Simulation summary

## elementary step cyclo[CH₂CH₂CH₂CH₂CH₂]* → cyclo[CH₂CH₂CH₂CH₂CH]* + H* on ScSi(010) (Sc/Si termination, lattice parameters c < a < b)
harmonic transition-state theory on optB88-vdW//rev-vdW-DF2 results
remark: the same calculation in rev-vdW-DF2 missed its lab check on barriers
log10 of the forward rate constant in s⁻¹ (200 °C): 3.4
log10 of the forward rate constant in s⁻¹ (300 °C): 5.0
log10 of the forward rate constant in s⁻¹ (400 °C): 6.2
log10 of the backward rate constant in s⁻¹ (300 °C, per site at unit coverages): 2.6
log10 of the reaction probability per collision from the gas (300 °C): -6.7

## V_O near the SiO₂/4H-SiC(1-100) interface, a-SiO₂ side, 1.3 Å from interface 1, site with 2 Si nearest neighbors
hybrid DFT (HSE06) results
remark: one site in one model; one charge is only metastable; its rebonding leaves an atom further out short of a bond; not converged with the cell's size; this method missed its lab check
transition level above valence band of 4H-SiC (+2/0): -0.22 eV
transition level below conduction band of 4H-SiC (+2/0): 3.36 eV
transition level above valence band of amorphous SiO2 (+2/0): 1.96 eV
transition level below conduction band of amorphous SiO2 (+2/0): 5.51 eV

## reactant complex of the gas-phase abstraction Ru(CH2CHCH2)2(cod) + H → Ru(cyclo[CH2CH2CHCHCH2CHCHCH])(CH2CHCH2)2 + H2, doublet; cod: 1,5-cyclooctadiene
PBE0-D3(BJ)//ωB97X-D3(BJ) results
remark: not checked against measurements
enthalpy at 298 K relative to the separated reactants: -68.1 kJ/mol

## gaseous Cr(CO)5(PF3), name: pentacarbonyl(trifluorophosphine)chromium
B2GP-PLYP-D3(BJ)//ωB97X-D3(BJ) results
remark: not checked against measurements; the double hybrid and the other functionals disagree
vertical ionization energy: 9.49 eV
adiabatic ionization energy: 9.27 eV

## pristine Re(0001), ordered monolayer of the phosphonic acid C10H6F17O3P (R-PO(OH)2 → RPO3H* + ½ H2, R = 1H,1H,2H,2H-perfluorodecyl)
optB88-vdW on rev-vdW-DF2 geometries results
remark: this kind of calculation missed its lab check
packing density with the lowest energy per molecule (out of 2.54, 3.05 and 3.81): 3.81 molecules/nm²

## C (Fd-3m), O on C's site next to Sn on C's site, charge -1, C1 symmetry, local vibrational mode: the only one, mainly a stretch of C-O
DFT (r2SCAN) results
isotope shift of the harmonic wavenumber (¹⁸O in place of ¹⁶O at the defect's O): -33.2 cm-1
isotope shift of the harmonic wavenumber (¹³C in place of ¹²C at a C 1.29 Å from the defect's O): -28.1 cm-1

## 3C-CSi, defect pair of P replacing Si and a missing C atom (P_Si–v_C), 3C polytype, charge 0, spin 1/2, about Cs symmetry, nucleus: Si with 4 C at 1.88 to 1.89 Å, 3.05 Å from the atom with the most spin, mean of 2 alike
r²SCAN on HSE06 geometries results
remark: the isotropic part lacks core polarization
isotropic ²⁹Si hyperfine coupling a: -16.4 MHz
axial ²⁹Si hyperfine coupling b (A∥ = a + 2b): -1.37 MHz

## the reaction HI* → H* + I* on Ru(0001) precovered with 9.8 CO per nm², 1.02 nm² cell
r²SCAN+rVV10//rev-vdW-DF2 results
remark: the same calculation in rev-vdW-DF2 missed its lab check on clean surfaces' barriers; the saddle is mainly another motion than the bond's breaking
activation barrier from the adsorbed reactant: 0.05 eV
reverse activation barrier from the separately adsorbed products: 1.87 eV